Calculated properties

At the r²SCAN level, AlHf3N4(100) surface (Pm-3m, cubic) shows a surface energy γ of 1.4 J/m^2.

At the r²SCAN level, La3Mg7Tl4(20-1) surface (C2/m, monoclinic) shows a surface energy γ of 0.8 J/m^2.

According to r²SCAN, the (111) surface of Er3TlS (Pnma) has a surface energy γ of 1.2 J/m^2.

According to r²SCAN, CsCl-type thallium(I) iodide(221) surface has a surface energy γ of 0.1 J/m^2.

At the r²SCAN level, Ba5Ag2Bi(112) surface (I4/mcm, tetragonal) (remark: perhaps lowered by a distortion) shows a surface energy γ of 0.4 J/m^2.

According to r²SCAN, AgFeV2O7(-111) surface (P-1, triclinic) has a surface energy γ of 0.5 J/m^2.

According to r2SCAN+rVV10, CdIn2SiAs4(101) surface (I-42m, tetragonal) has a surface energy γ of 0.9 J/m^2.

At the r2SCAN+rVV10 level, Mn2Pd6Cu(201) surface (P42/mnm, tetragonal) shows a surface energy γ of 2.0 J/m^2.

At the r²SCAN level, Tb2RhIr(110) surface (Fm-3m, cubic) shows a surface energy γ of 1.4 J/m^2.

According to r2SCAN+rVV10, NaCuTe(111) surface (P4/nmm, tetragonal) has a surface energy γ of 0.4 J/m^2.

According to r2SCAN+rVV10, the (100) surface of Li5AsSe4Br2 (Amm2) has a surface energy γ of 0.3 J/m^2.

At the r2SCAN+rVV10 level, Ag2MgSiTe4(102) surface (I-4, tetragonal) shows a surface energy γ of 0.5 J/m^2.